Simulation summary

Task: estimate the MS1 result for cubic AgCs2F6Rh(110) surface (Fm-3m) (12.4 Å film).
Answer: VBM depth below vacuum 5.16 eV